Task: estimate the r2SCAN result for the (010) surface of Rb2HOBr (P21/m) (4.4 Å film).
Answer: IP 4.89 eV

Q: What does HSE12 give for the (100) surface of CsHg2InSe4 (I222) (13.7 Å film) (remark: doubtful: the k-points may have missed a band edge, or a crossing of bands)?
A: The IP is 6.21 eV.